| Formula | Space group | System | Functional | Volume per atom [Å^3/atom] |
|---|---|---|---|---|
| LiBiO3 | R-3c | - | PBEsol | 12.0 |
| MgCd2MnS4 | Pm | - | PBEsol | 23.2 |
| HfCdRb₂Se₄ | #187 | - | PET-OMAD-S (machine-learned potential) | 33.2 |
| BiPb₁₁ | #25 | +0.8% [001] uniaxial strain | PBEsol | 29.9 |